When MoAs (space group P-6m2) is calculated with DFT (r2SCAN), the volume is 16.2 A^3/atom.
We ran PET-OMAD-S (machine-learned potential) on tetragonal MgZn3Te4 (space group P-4m2, no. 115) and found that its volume is 29.3 A^3/atom.